Simulation summary

Cu₂HgIn₂S₅ (P1), Zn incorporated on the In sublattice (site 1 of 2), substitution level 1/8 by optPBE-vdW (remark: doubtful: it includes the strain energy of another functional's geometry) => substitution energy 0.0 eV
C₂CaF₆O₆S₂ (R3̄), 2D sheet, 1L nanosheet by r2SCAN+D3(BJ) => cleavage energy 0.1 J/m²
Ba₅Ca (Amm2), neutral Ca vacancy, 36-atom supercell by optB88-vdW => density of states within about 0.4 eV of the Fermi level 1.574 states/eV per atom
TaSSe (R3m), sheet, 1 layer by rev-vdW-DF2 => density of states within about 0.2 eV of the Fermi level 0.831 states/eV per atom
MgSbZr (P4/nmm) by r2SCAN => volume 23 Å³ per atom
Ti (Im3̄m) by HSE06 => density of states within about 0.4 eV of the Fermi level 1.696 states/eV per atom
Cu₂FePt₃(010) (Cmmm), film thickness 5.8 Å by PBEsol => surface energy 2.3 J/m²
Co₈Sn(101) (I4/mmm), film thickness 9.7 Å by PBEsol+DMFT => largest lasting moment of a d shell in the paramagnet 1.418 μB, largest instantaneous moment of a d shell 1.790 μB, mass enhancement of the quasiparticles 2.928
chalcopyrite CuBSe2 (I-42d) by HSE06 => theoretical widest gap near the Fermi level 2.426 eV, theoretical gap between filled and empty levels 2.426 eV
KInS (Cmcm), (001) surface, 15.0 Å film by r2SCAN+rVV10 => theoretical smallest direct gap 0.946 eV
BiHfZr (Pnma) by HSE06 => density of states within about 0.4 eV of the Fermi level 0.559 states/eV per atom
Cs₃O₂S₂V (Imm2) by r2SCAN (remark: doubtful: it relaxed to a cell whose proportions differ from the given one's by over 8%) => mean electron mass 2.42 electron masses
Ba₈CuGa₂(001) (C2/m), film thickness 15.0 Å by r2SCAN => theoretical band gap 0.0 eV
BaMgPdZn (R3m), Ca substituting for Mg, 1 in 8 by HSE06 (remark: doubtful: it includes the strain energy of another functional's geometry) => substitution energy 0.5 eV
stannite Cu2HgGeS4 (I-42m), B substituting for Hg, 1 in 4 by HSE06 (remark: doubtful: it includes the strain energy of another functional's geometry) => substitution energy 1.9 eV
Ni₃Pd (R3̄m) by PET-OMat-S (machine-learned potential) => elastic constant C44 71.56 GPa, Poisson's ratio (Hill average) 0.315, longitudinal speed of sound in a polycrystal 5.529 km/s, transverse speed of sound in a polycrystal 2.871 km/s, elastic Debye temperature 416.9 K
HfTiN2 (R-3m), (11-20) surface, 7.7 Å film by HSE06 => density of states within about 0.2 eV of the Fermi level 0.355 states/eV per atom
Hf₆O (P3̄1m), neutral N interstitial defect, Hf-rich limit, 28-atom supercell by MS-PBEl (remark: doubtful: it includes the strain energy of another functional's geometry) => defect formation energy -3.4 eV
Cr₂Ni₁₃ (P1̄), neutral Ni vacancy (site 7 of 7), 30-atom supercell by LDA => density of states within about 0.4 eV of the Fermi level 1.625 states/eV per atom, net spin moment of the cell 0.001 μB, largest spin moment on one atom 0.000 μB
Ga₂Sc₃Zn₇ (C2/m) by HSE06 (remark: doubtful: it includes the strain energy of another functional's geometry) => energy of formation -0.3 eV per atom
CuIn₃La₃Pd₂ (P6̄2m) by PBEsol => elastic constant C33 108.1 GPa, elastic constant C44 46.80 GPa, Poisson's ratio (Hill average) 0.339, longitudinal speed of sound in a polycrystal 3.773 km/s, transverse speed of sound in a polycrystal 1.864 km/s, elastic Debye temperature 219.0 K
Al₅AuIrLa(010) (Imm2), film thickness 11.0 Å by r2SCAN => work function 4.0 eV
Ag₂GeS₂Se(100) (Cmc2₁), film thickness 5.9 Å by HSE06 => surface energy 0.1 J/m²
K2CaCdSb2 (P-4m2), Bi substituting for Cd, 1 in 4 by PBEsol (remark: doubtful: the moment doesn't fit the electron count, so bands are partly filled on this k-mesh) => net spin moment of the cell 0.704 μB, largest spin moment on one atom 0.156 μB
PtSTe (Pm), Bi substituting for Te (site 1 of 4), 1 in 8 by r2SCAN+SOC => density of states within about 0.4 eV of the Fermi level 0.248 states/eV per atom
CdHgSSe (P3m1), (11-20) surface, 4.2 Å film by LDA => electron affinity 3.8 eV
Au₄CuGa₂ (Pbam), neutral Au vacancy (13-fold site), 28-atom simulation cell, with respect to the elemental phases by PBEsol => defect formation energy 0.6 eV
BaGa₂Ni₃ (P1̄), Sr incorporated on the Ba sublattice, substitution level 1/4 by r2SCAN => density of states within about 0.4 eV of the Fermi level 0.642 states/eV per atom
rhombohedral CuLaO₃, Bi incorporated on the Cu sublattice, substitution level 1/8 by r2SCAN (remark: doubtful) => substitution energy 0.0 eV
CoNi₃Pt₂ (Cm) by MACE-MPA-0 (machine-learned potential) => energy of formation 0.0 eV per atom
AlMoO₈Sr₄ (Cmmm), neutral O vacancy (next to 1 Mo), 28-atom simulation cell, with respect to the elemental phases by HSE06 (remark: doubtful: it includes the strain energy of another functional's geometry) => defect formation energy 5.3 eV
Ni6Zn2C (P4/mmm), P substituting for C, 1 in 4 by LDA => density of states within about 0.4 eV of the Fermi level 0.684 states/eV per atom